We ran r2SCAN+rVV10 with HSE06 band edges on Ho on Na's site in Cs2NaErCl6 in Fm-3m and found that its unpaired electron count excluding 4f shells at charge +2 is 0.00, its unpaired electron count excluding 4f shells at charge +1 is 1, its unpaired electron count excluding 4f shells at charge 0 is 2 and its unpaired electron count excluding 4f shells at charge -1 is 3.
We ran DFT-r2SCAN on the (1 1 0) B2AsP surface in #115 (terminated by half a plane of B over AsP, from the bulk band edges) and found that its VBM depth below vacuum is 4.8 eV.
We ran DFT-r2SCAN on a neutral Sn vacancy in Ni3Sn4 in R-3m (site 6c at 0 0 0.2, Sn-rich) and found that its formation enthalpy is 1.4 eV.
We ran r2SCAN with HSE06 band edges on N on O's site in kyawthuite (BiSbO4) in C2/c (site 8f at 0.19 0.46 0.68) and found that its FWHM at 300 K of the luminescence from electron capture by a centre of charge 0 is 0.63 eV.